Calculated properties

CuClBr (Cm), 2D slab, 1 layer thick | PBE+D3(BJ) (remark: doubtful) | work function 6.55 eV
Si5Ge3 (P-43m) | DFT-PBEsol | bulk modulus K 84 GPa
In2Ga3P2As3 (Imm2), (010) surface, 6.1 Å film | DFT (LDA) | calculated band gap 0.00 eV
ordered InSe0.5S0.5 (Cm), 2D slab, 3-layer slab | HSE06@PBE | calculated band gap 2.28 eV
TiGa3 (Pm-3m), neutral titanium on the gallium site, periodic cell with 32 atoms | DFT-PBEsol | DOS near EF (about ±0.4 eV) 0.519 states/eV per atom
Mg2Zn4S3Te3 (P3m1), chlorine incorporated on the sulfur sublattice (site 2 of 3), sublattice concentration 1/9 | DFT-PBEsol | lattice parameter a 4.156 Å | unit-cell parameter c 20.21 Å | mean distance between the dopant and its 4 nearest neighbours 2.663 Å | change in average atomic volume 1.869 %
2H-silicon carbide (P63mc), neutral carbon on the silicon site, C-rich limit, 36-atom supercell | DFT (r2SCAN) | E_f 3.19 eV
ordered Ba0.5Sr0.5Zr0.5Ti0.5O3 (Pmmm) | DFT (LDA) | directional harmonic mean hole mass ⟨1/mh*⟩⁻¹ 1.254 m_0
manganese phosphide(100) surface (Pnma), 7.7 Å thick | DFT-PBEsol | work function 4.91 eV
ordered Bi2S1.5Te1.5, 2D slab | DFT-PBE | EA 4.84 eV
NbMo2 (P-3m1), tin incorporated on the niobium sublattice, +2.4% biaxial strain in the (0001) plane (cubic {111}), 25% Sn substitution | DFT-PBEsol | lattice parameter a 4.575 Å | unit-cell parameter c 2.729 Å | mean distance between the dopant and its 8 nearest neighbours 2.830 Å | change in average atomic volume 1.121 %
Hf4N3 (I4/mmm), (100) surface, 9.1 Å film | DFT-PBEsol | calculated band gap 0.00 eV